First-principles data

compound  system  method  remark  result
Rh(CH2CHCH2)(CO)2 + HI + H2 thermal ALD of Rh on an Rh(111) substrate, reactants dosed in the order listed  doses: 10 Pa for 2 s then 100 Pa for 10 s then 100 Pa for 10 s, with 5 s purges  a mean-field microkinetic model on RPBE//rev-vdW-DF2 (worse than guessing on published processes)  this model missed its lab check; the model has no sink for the precursor's carbon, so any that stays limits growth; self-limited growth, with solid C favoured  net Rh growth per cycle (100 °C) 2.0 atoms/nm²; net Rh growth per cycle (200 °C) 3.9 atoms/nm²
thermal ALD of RhSi on Si-terminated MnP-type RhSi(011) (axes b < a < c) from Rh(acac)3, then SiH4, then H2  doses: 10 Pa for 2 s then 100 Pa for 10 s then 100 Pa for 10 s, with 5 s purges, acac: acetylacetonate  a mean-field microkinetic model on rev-vdW-DF2 (worse than guessing on published processes)  this model missed its lab check; growth from the precursor alone may be false; the model has no sink for the precursor's carbon, so any that stays limits growth; self-limited growth  net Rh growth per cycle (400 °C) 3.5 atoms/nm²; net Si growth per cycle (400 °C) 4.7 atoms/nm²